DFT results

Q: What does r2SCAN+rVV10 give for Bi1 O2 Se1 [Cm]?
A: The formation energy is -1.00 eV atom⁻¹.

Q: What does r2SCAN+rVV10 give for Ag1 Cs1 Cu1 F6 [C2/c]?
A: The formation energy is -1.96 eV atom⁻¹.

Q: What does r²SCAN give for Nb3 O10 Tc1 [I4/mmm]?
A: The formation energy is -2.54 eV atom⁻¹.

Q: What does r²SCAN give for Au1 F6 Y1 [Pna21]?
A: The formation energy is -2.83 eV atom⁻¹.

Q: What does r2SCAN+rVV10 give for LiGaP4O12 [Pbcn]?
A: The formation energy is -2.37 eV atom⁻¹.

Q: What does r2SCAN+rVV10 give for Mo1 Te1 [P63/m]?
A: The formation energy is -0.24 eV atom⁻¹.

Task: estimate the r²SCAN result for FePd [P21/m].
Answer: formation energy -0.08 eV atom⁻¹

Task: estimate the r²SCAN result for Mn4 Sc4 Si7 [I4/mmm].
Answer: formation energy -0.61 eV atom⁻¹

Q: What does r²SCAN give for Cs2HgSn [Cmcm]?
A: The formation energy is -0.35 eV atom⁻¹.

Task: estimate the r²SCAN result for Ga1 Mo1 O6 Y1 [P21/c].
Answer: formation energy -2.65 eV atom⁻¹

Q: What does r²SCAN give for Hf4 La1 Mo2 [P4/nmm]?
A: The formation energy is 0.08 eV atom⁻¹.

Task: estimate the r²SCAN result for Be1 O5 Zn4 [P21].
Answer: formation energy -1.88 eV atom⁻¹

Q: What does r²SCAN give for B8 Ni1 [P-1]?
A: The formation energy is 0.00 eV atom⁻¹.

Task: estimate the HSE06 result for Ca1 In8 Na10 S20 Ti1 [P2/m].
Answer: formation energy -1.11 eV atom⁻¹

Q: What does r2SCAN+rVV10 give for B2 CoSi?
A: The formation energy is -0.35 eV atom⁻¹.
Experiment gives CoSi (P213) a formation enthalpy of -100 kJ/mol (298 K).

Q: What does r2SCAN+rVV10 give for Bi1 Cd1 Na1 Sn1 Sr2 [P3m1]?
A: The formation energy is -0.72 eV atom⁻¹.

Task: estimate the r²SCAN result for Fe2 Si1 Ta3 [C2].
Answer: formation energy -0.33 eV atom⁻¹

Q: What does r²SCAN give for Ba3 In1 P4 W1 [P212121]?
A: The formation energy is -0.85 eV atom⁻¹.

Task: estimate the r²SCAN result for TaSiN3 [P21/c].
Answer: formation energy -1.23 eV atom⁻¹

Task: estimate the r2SCAN+rVV10 result for F1 Ge2 S4 [C2].
Answer: formation energy -0.74 eV atom⁻¹

Task: estimate the r²SCAN result for B1 H1 O2 [P212121].
Answer: formation energy -1.97 eV atom⁻¹
Experiment gives B1 H1 O2 (phase not stated) a formation enthalpy of -2.058 eV/atom (298.15 K).

Q: What does r²SCAN give for Ge2 O6 Ti1 [C2/c]?
A: The formation energy is -2.27 eV atom⁻¹.

Task: estimate the r²SCAN result for Ge1 Ti7 [P-6m2].
Answer: formation energy -0.15 eV atom⁻¹

Task: estimate the r2SCAN+rVV10 result for Sn5Te4 [P-31m].
Answer: formation energy -0.21 eV atom⁻¹